{"formula": "4H-SiC", "sg": "P63mc", "case": "Mo on Si's site, 4H polytype, quasi-cubic (k) Si site, charge +1, 1 unpaired electron, no free-carrier scattering, 1e20 defects/cm³", "xc": "HSE06 (partly with r2SCAN force constants) + T-matrix and Boltzmann transport", "remark": "the same calculation in r2SCAN missed its lab check on dopants that give free carriers; the defect's scattering is probably a little low; leaves out scattering by the defect's spin or reorientation; rough, as its electronic state depends on the k-points; the force constants are rough", "average defect scattering rate of 2 THz phonons from the force-constant difference alone [ns⁻¹]": 0.28, "average defect scattering rate of 3 THz phonons from the force-constant difference alone [ns⁻¹]": 1.5, "average defect scattering rate of 4 THz phonons from the force-constant difference alone [ns⁻¹]": 5.4, "average defect scattering rate of 6 THz phonons from the force-constant difference alone [ns⁻¹]": 85, "average defect scattering rate of 8 THz phonons from the force-constant difference alone [ns⁻¹]": 120, "average defect scattering rate of 12 THz phonons from the force-constant difference alone [ns⁻¹]": 54}
{"formula": "Ge", "case": "boron interstitial, charge -1, no free-carrier scattering, 1e20 defects/cm³", "xc": "r2SCAN + T-matrix and Boltzmann transport", "remark": "this method missed its lab check on dopants that give free carriers; rough, as its electronic state depends on the k-points", "average defect scattering rate of 0.5 THz phonons from the force-constant difference alone [ns⁻¹]": 0.17, "average defect scattering rate of 1 THz phonons from the force-constant difference alone [ns⁻¹]": 4.3, "average defect scattering rate of 1.5 THz phonons from the force-constant difference alone [ns⁻¹]": 75, "average defect scattering rate of 2 THz phonons from the force-constant difference alone [ns⁻¹]": 110, "average defect scattering rate of 3 THz phonons from the force-constant difference alone [ns⁻¹]": 84, "average defect scattering rate of 4 THz phonons from the force-constant difference alone [ns⁻¹]": 78}
{"formula": "GaP", "case": "aluminum interstitial, charge +1, no free-carrier scattering, 1e20 defects/cm³", "xc": "HSE06 (partly with r2SCAN force constants) + T-matrix and Boltzmann transport", "remark": "the same calculation in r2SCAN missed its lab check on dopants that give free carriers; the defect's scattering is probably a little low", "average defect scattering rate of 0.5 THz phonons from the force-constant difference alone [ns⁻¹]": 0.018, "average defect scattering rate of 1 THz phonons from the force-constant difference alone [ns⁻¹]": 0.39, "average defect scattering rate of 1.5 THz phonons from the force-constant difference alone [ns⁻¹]": 4.9, "average defect scattering rate of 2 THz phonons from the force-constant difference alone [ns⁻¹]": 150, "average defect scattering rate of 3 THz phonons from the force-constant difference alone [ns⁻¹]": 95}
{"formula": "ZnInGaO4", "sg": "No. 160", "case": "tungsten substituting for indium, ordered model, charge +2, 1 unpaired electron, no free-carrier scattering, 1e20 defects/cm³", "xc": "PBEsol (partly with r2SCAN force constants) + T-matrix and Boltzmann transport", "remark": "the same calculation in r2SCAN missed its lab check on dopants that give free carriers; the defect's scattering is probably a little low; leaves out scattering by the defect's spin or reorientation; the change in the bonds probably reaches beyond the atoms calculated; the real, disordered material conducts heat much less well; sensitive to a small gap between the defect's levels", "average defect scattering rate of 0.5 THz phonons from the force-constant difference alone [ns⁻¹]": 0.064, "average defect scattering rate of 1 THz phonons from the force-constant difference alone [ns⁻¹]": 1.2, "average defect scattering rate of 1.5 THz phonons from the force-constant difference alone [ns⁻¹]": 11, "average defect scattering rate of 2 THz phonons from the force-constant difference alone [ns⁻¹]": 100, "average defect scattering rate of 3 THz phonons from the force-constant difference alone [ns⁻¹]": 53, "average defect scattering rate of 4 THz phonons from the force-constant difference alone [ns⁻¹]": 96}
{"formula": "tetragonal rutile SnO2", "case": "chromium substituting for tin, neutral, 2 unpaired electrons, 1e20 defects/cm³", "xc": "r2SCAN + T-matrix and Boltzmann transport", "remark": "this method missed its lab check; leaves out scattering by the defect's spin or reorientation", "average defect scattering rate of 1.5 THz phonons from the force-constant difference alone [ns⁻¹]": 0.59, "average defect scattering rate of 2 THz phonons from the force-constant difference alone [ns⁻¹]": 1.9, "average defect scattering rate of 3 THz phonons from the force-constant difference alone [ns⁻¹]": 10, "average defect scattering rate of 4 THz phonons from the force-constant difference alone [ns⁻¹]": 36, "average defect scattering rate of 6 THz phonons from the force-constant difference alone [ns⁻¹]": 37, "average defect scattering rate of 8 THz phonons from the force-constant difference alone [ns⁻¹]": 98}
{"formula": "zinc-blende GeSi", "sg": "F-43m", "case": "Na on Si's site, ordered model, neutral, 1 unpaired electron, 1e20 defects/cm³", "xc": "HSE06 (partly with r2SCAN force constants) + T-matrix and Boltzmann transport", "remark": "the same calculation in r2SCAN missed its lab check; leaves out scattering by the defect's spin or reorientation; the change in the bonds probably reaches beyond the atoms calculated; rough, as its spin state depends on the k-points; the real, disordered material conducts heat much less well; rough, as an atom is too loosely held to be harmonic", "average defect scattering rate of 0.5 THz phonons from the force-constant difference alone [ns⁻¹]": 24, "average defect scattering rate of 1 THz phonons from the force-constant difference alone [ns⁻¹]": 2.2, "average defect scattering rate of 1.5 THz phonons from the force-constant difference alone [ns⁻¹]": 12, "average defect scattering rate of 2 THz phonons from the force-constant difference alone [ns⁻¹]": 30, "average defect scattering rate of 3 THz phonons from the force-constant difference alone [ns⁻¹]": 96, "average defect scattering rate of 4 THz phonons from the force-constant difference alone [ns⁻¹]": 110}
{"formula": "β-Ga2O3", "sg": "No. 12", "case": "nitrogen interstitial, neutral, 1 unpaired electron, 1e20 defects/cm³", "xc": "PBEsol (partly with r2SCAN force constants) + T-matrix and Boltzmann transport", "remark": "the same calculation in r2SCAN missed its lab check; leaves out scattering by the defect's spin or reorientation", "average defect scattering rate of 1.5 THz phonons from the force-constant difference alone [ns⁻¹]": 1.5, "average defect scattering rate of 2 THz phonons from the force-constant difference alone [ns⁻¹]": 5.7, "average defect scattering rate of 3 THz phonons from the force-constant difference alone [ns⁻¹]": 43, "average defect scattering rate of 4 THz phonons from the force-constant difference alone [ns⁻¹]": 58, "average defect scattering rate of 6 THz phonons from the force-constant difference alone [ns⁻¹]": 70}
{"formula": "ZnSe", "case": "arsenic substituting for selenium, charge -1, no free-carrier scattering, 1e20 defects/cm³", "xc": "r2SCAN + T-matrix and Boltzmann transport", "remark": "this method missed its lab check on dopants that give free carriers; the defect's scattering is probably a little low; the change in the bonds probably reaches beyond the atoms calculated", "average defect scattering rate of 0.5 THz phonons from the force-constant difference alone [ns⁻¹]": 0.0013, "average defect scattering rate of 1 THz phonons from the force-constant difference alone [ns⁻¹]": 0.057, "average defect scattering rate of 1.5 THz phonons from the force-constant difference alone [ns⁻¹]": 1.5, "average defect scattering rate of 2 THz phonons from the force-constant difference alone [ns⁻¹]": 15, "average defect scattering rate of 3 THz phonons from the force-constant difference alone [ns⁻¹]": 15}
{"formula": "ZnTe", "sg": "F-43m", "case": "H on Te's site, charge +1, H relaxed off the site, like an interstitial beside a vacancy, no free-carrier scattering, 1e20 defects/cm³", "xc": "r2SCAN + T-matrix and Boltzmann transport", "remark": "this method missed its lab check on dopants that give free carriers; the defect's scattering is probably a little low", "average defect scattering rate of 0.5 THz phonons from the force-constant difference alone [ns⁻¹]": 0.70, "average defect scattering rate of 1 THz phonons from the force-constant difference alone [ns⁻¹]": 53, "average defect scattering rate of 1.5 THz phonons from the force-constant difference alone [ns⁻¹]": 79, "average defect scattering rate of 2 THz phonons from the force-constant difference alone [ns⁻¹]": 83}
{"formula": "AlAs", "case": "nickel substituting for aluminum, neutral, 3 unpaired electrons, 1e20 defects/cm³", "xc": "PBEsol (partly with r2SCAN force constants) + T-matrix and Boltzmann transport", "remark": "the same calculation in r2SCAN missed its lab check; leaves out scattering by the defect's spin or reorientation", "average defect scattering rate of 0.5 THz phonons from the force-constant difference alone [ns⁻¹]": 0.014, "average defect scattering rate of 1 THz phonons from the force-constant difference alone [ns⁻¹]": 0.25, "average defect scattering rate of 1.5 THz phonons from the force-constant difference alone [ns⁻¹]": 1.4, "average defect scattering rate of 2 THz phonons from the force-constant difference alone [ns⁻¹]": 4.3, "average defect scattering rate of 3 THz phonons from the force-constant difference alone [ns⁻¹]": 23, "average defect scattering rate of 4 THz phonons from the force-constant difference alone [ns⁻¹]": 40}
{"formula": "bixbyite In2O3", "sg": "No. 206", "case": "platinum substituting for indium, S6-symmetric In site, charge +2, 1 unpaired electron, no free-carrier scattering, 1e20 defects/cm³", "xc": "HSE06 (partly with r2SCAN force constants) + T-matrix and Boltzmann transport", "remark": "the same calculation in r2SCAN missed its lab check on dopants that give free carriers; the defect's scattering is probably a little low; leaves out scattering by the defect's spin or reorientation", "average defect scattering rate of 0.5 THz phonons from the force-constant difference alone [ns⁻¹]": 0.025, "average defect scattering rate of 1 THz phonons from the force-constant difference alone [ns⁻¹]": 0.36, "average defect scattering rate of 1.5 THz phonons from the force-constant difference alone [ns⁻¹]": 1.8, "average defect scattering rate of 2 THz phonons from the force-constant difference alone [ns⁻¹]": 6.1, "average defect scattering rate of 3 THz phonons from the force-constant difference alone [ns⁻¹]": 37, "average defect scattering rate of 4 THz phonons from the force-constant difference alone [ns⁻¹]": 63}
{"formula": "m-ZrO2", "case": "iron substituting for zirconium, charge -1, 5 unpaired electrons, no free-carrier scattering, 1e20 defects/cm³", "xc": "r2SCAN + T-matrix and Boltzmann transport", "remark": "this method missed its lab check on dopants that give free carriers; the defect's scattering is probably a little low; leaves out scattering by the defect's spin or reorientation; the host's anharmonic force constants fit less well than usual", "average defect scattering rate of 1.5 THz phonons from the force-constant difference alone [ns⁻¹]": 5.0, "average defect scattering rate of 2 THz phonons from the force-constant difference alone [ns⁻¹]": 35, "average defect scattering rate of 3 THz phonons from the force-constant difference alone [ns⁻¹]": 79, "average defect scattering rate of 4 THz phonons from the force-constant difference alone [ns⁻¹]": 88, "average defect scattering rate of 6 THz phonons from the force-constant difference alone [ns⁻¹]": 78, "average defect scattering rate of 8 THz phonons from the force-constant difference alone [ns⁻¹]": 97}
{"formula": "AlN", "case": "ruthenium interstitial, charge +2, no free-carrier scattering, 1e20 defects/cm³", "xc": "r2SCAN + T-matrix and Boltzmann transport", "remark": "this method missed its lab check on dopants that give free carriers; the defect's scattering is probably a little low", "average defect scattering rate of 2 THz phonons from the force-constant difference alone [ns⁻¹]": 0.33, "average defect scattering rate of 3 THz phonons from the force-constant difference alone [ns⁻¹]": 1.6, "average defect scattering rate of 4 THz phonons from the force-constant difference alone [ns⁻¹]": 5.5, "average defect scattering rate of 6 THz phonons from the force-constant difference alone [ns⁻¹]": 140, "average defect scattering rate of 8 THz phonons from the force-constant difference alone [ns⁻¹]": 130, "average defect scattering rate of 12 THz phonons from the force-constant difference alone [ns⁻¹]": 190}